Calculated properties

[HSE06+D3(BJ)] interstitial hydrogen close to the interface of a-HfO₂ on 1L WS₂, depth of 6.0 Å in amorphous HfO₂ from interface 1, 1 O neighbor(s) in charge state +1, 2 Hf neighbor(s) in charge state -1 (remark: one site in one model; shallow levels aren't counted; its depth differs with its charge): stable charge across the gap of monolayer WS2 = 1 e